Q: What does HSE06 give for Ga4Al2NSb5 (space group Pm)?
A: The calculated band gap is 0.00 eV.

Q: What does HSE06 give for Zr2CrWTa4C8 (space group P-1) (-1.5% (001) biaxial strain)?
A: The calculated band gap is 0.00 eV.

Q: What does PBEsol give for CaLuCuS3 (space group Cmcm)?
A: The calculated band gap is 1.17 eV.

Q: What does HSE06 give for W4AlGeC2 (space group P-6m2)?
A: The calculated band gap is 0.00 eV.

Task: estimate the r2SCAN result for Ta3Si (space group I-4).
Answer: calculated band gap 0.00 eV
In experiments on Ta3Si (A15, Pm-3n), the band gap is 0 eV (a metal, no gap).

Q: What does HSE06 give for Pb3Hg2S5 (space group C2/m)?
A: The calculated band gap is 0.90 eV.

Q: What does HSE06 give for barium metasilicate (space group P2_12_12_1)?
A: The calculated band gap is 6.30 eV.

Q: What does TASK give for CuTiNS (space group R-3m) (remark: doubtful: so small a gap may close between the k-points)?
A: The calculated band gap is 0.02 eV.